DFT results

amorphous In-Ga-Zn oxide (In:Ga:Zn = 1:4:1), Ga atom (with a share of the trapped electrons; neighbours O at 1.87, 1.89 and 1.90 Å; nearest metal Ga at 2.59 Å; 1.54 Å from the defect) at an O vacancy (charge 0; the missing O was bonded to 2 Ga and 1 Zn; nearest metals Ga at 1.5 Å, Ga at 1.6 Å, Zn at 2.2 Å, Zn at 3.6 Å and Zn at 3.6 Å) / r²SCAN (remark: such values missed their lab check; a learned potential made the glass) / ⁷¹Ga NMR quadrupolar coupling parameter C_Q 19.2 MHz / quadrupole asymmetry parameter η 0.62
a-In-Ga-O (cation ratio In:Ga = 1:5), Ga atom (bonded to 5 O; 3.60 Å from the defect) at an O vacancy with one H 2.2 Å away (charge -1; as H on metal; the missing O was bonded to 3 Ga; the metals nearest to the vacant site are Ga at 1.5 Å, Ga at 1.6 Å, Ga at 2.2 Å, In at 3.2 Å and Ga at 3.4 Å) / LAK on r²SCAN geometries (remark: such values missed their lab check; a learned potential made the glass; metals trap two of the electrons, and in HSE06 such forms are almost never as stable as charge +1; the sign means little, as η is near 1) / ⁷¹Ga NMR quadrupolar coupling parameter C_Q 12.3 MHz
amorphous In-Ga-Zn oxide (In:Ga:Zn = 1:3:6), Ga atom (bonded to 4 O; 3.49 Å from the defect) at interstitial H (charge +1; as a hydroxyl; nearest metals Zn at 2.3 Å, Zn at 2.4 Å, Zn at 2.5 Å, Ga at 2.8 Å and Zn at 2.8 Å) / r²SCAN (remark: such values missed their lab check; a learned potential made the glass) / ⁷¹Ga NMR quadrupolar coupling parameter C_Q 10.3 MHz / quadrupole asymmetry parameter η 0.88
Ga2O3 (amorphous), Ga atom (bonded to 4 O; 3.71 Å from the defect) at interstitial H (charge +1; as a hydroxyl; nearest metals Ga at 2.4 Å, Ga at 2.4 Å, Ga at 2.6 Å, Ga at 2.7 Å and Ga at 3.4 Å) / r²SCAN (remark: such values missed their lab check; a learned potential made the glass) / ⁷¹Ga NMR quadrupolar coupling parameter C_Q 10.8 MHz / quadrupole asymmetry parameter η 0.21
a-In-Ga-O (cation ratio In:Ga = 1:2), Ga atom (bonded to 4 O; 2.98 Å from the defect) at interstitial H (charge +1; as a hydroxyl; nearest metals Ga at 2.3 Å, Ga at 2.4 Å, In at 2.5 Å, Ga at 3.0 Å and In at 3.0 Å) / HSE06 on r²SCAN geometries (remark: such values missed their lab check; a learned potential made the glass) / ⁷¹Ga NMR quadrupolar coupling parameter C_Q -17.3 MHz
amorphous Ga-Zn oxide (Ga:Zn = 1:2), Ga atom (bonded to 4 O; to 5 O without the defect; 2.37 Å from the defect) at an O vacancy holding one H (charge +1; as H on metal; the missing O was bonded to 2 Ga and 1 Zn; nearest metals Ga at 2.1 Å, Zn at 2.3 Å, Ga at 2.4 Å, Ga at 3.0 Å and Zn at 3.2 Å) / r²SCAN (remark: such values missed their lab check; a learned potential made the glass; includes a lasting rearrangement of the glass) / ⁷¹Ga NMR quadrupolar coupling parameter C_Q 31.7 MHz / quadrupole asymmetry parameter η 0.18
amorphous Ga-Zn oxide (Ga:Zn = 5:1), Ga atom (bonded to 5 O; 3.89 Å from the defect) at an O vacancy (charge 0; the missing O was bonded to 2 Ga and 1 Zn; nearest metals Ga at 1.6 Å, Ga at 1.7 Å, Zn at 2.6 Å, Ga at 3.0 Å and Ga at 3.3 Å) / HSE06 on r²SCAN geometries (remark: such values missed their lab check; a learned potential made the glass) / ⁷¹Ga NMR quadrupolar coupling parameter C_Q -5.9 MHz
a-In-Ga-O (cation ratio In:Ga = 3:1), Ga atom (bonded to 4 O; 3.42 Å from the defect) at an O vacancy holding two H (charge +2; as one H on metal and a hydroxyl; the missing O was bonded to 2 In and 2 Ga; nearest metals Ga at 1.8 Å, In at 2.4 Å, Ga at 2.4 Å, In at 2.4 Å and Ga at 3.4 Å) / HSE06 on r²SCAN geometries (remark: such values missed their lab check; a learned potential made the glass) / ⁷¹Ga NMR quadrupolar coupling parameter C_Q -10.7 MHz
a-Ga-Zn-O (cation ratio Ga:Zn = 2:1), Ga atom (bonded to 4 O; 4.00 Å from the defect) at interstitial H (charge +1; as a hydroxyl; nearest metals Ga at 2.3 Å, Zn at 2.5 Å, Zn at 2.5 Å, Ga at 2.9 Å and Ga at 3.1 Å) / r²SCAN (remark: such values missed their lab check; a learned potential made the glass) / ⁷¹Ga NMR quadrupolar coupling parameter C_Q -10.5 MHz / quadrupole asymmetry parameter η 0.82
a-Ga-Zn-O (cation ratio Ga:Zn = 1:1), Ga atom (bonded to 4 O; 3.55 Å from the defect) at interstitial H (charge -1; as H on metal; nearest metals Zn at 1.6 Å, Zn at 2.0 Å, Zn at 3.2 Å, Ga at 3.2 Å and Zn at 3.5 Å) / HSE06 on r²SCAN geometries (remark: such values missed their lab check; a learned potential made the glass; usually not the lowest form at this charge) / ⁷¹Ga NMR quadrupolar coupling parameter C_Q 12.3 MHz
non-crystalline In–Ga–Zn oxide with [In]:[Ga]:[Zn] = 1:2:1, Ga atom (with a share of the trapped electrons; neighbours O at 1.85, 1.90 and 1.93 Å; nearest metal Ga at 2.48 Å; 1.8 Å from the defect) at an O vacancy (charge 0; the missing O was bonded to 1 In and 2 Ga; nearest metals Ga at 1.5 Å, Ga at 1.8 Å, In at 2.9 Å, In at 2.9 Å and Zn at 3.2 Å) / HSE06 on r²SCAN geometries (remark: such values missed their lab check; a learned potential made the glass) / ⁷¹Ga NMR quadrupolar coupling parameter C_Q -17.0 MHz / quadrupole asymmetry parameter η 0.76
amorphous InGaZnO4 (cooled at 3 K/ps), Ga atom (bonded to 4 O; 3.81 Å from the defect) at an O vacancy holding one H (charge -1; as H on metal; the missing O was bonded to 1 In, 1 Ga and 1 Zn; nearest metals Ga at 1.6 Å, In at 1.9 Å, Zn at 1.9 Å, Ga at 3.2 Å and In at 3.5 Å) / HSE06 on r²SCAN geometries (remark: such values missed their lab check; a learned potential made the glass; metals trap two of the electrons, and in HSE06 such forms are almost never as stable as charge +1; includes a lasting rearrangement of the glass) / ⁷¹Ga NMR quadrupolar coupling parameter C_Q -10.5 MHz